Calculated properties

When monoclinic As2 Ga4 In3 P5 (space group Cm) is calculated with PET-OMat-S (machine-learned potential), the shear modulus (Hill average) is 37.12 GPa, the Young's modulus (Hill average) is 92.95 GPa, the Poisson's ratio (Hill average) is 0.252 and the Vickers hardness (empirical estimate) is 5.606 GPa.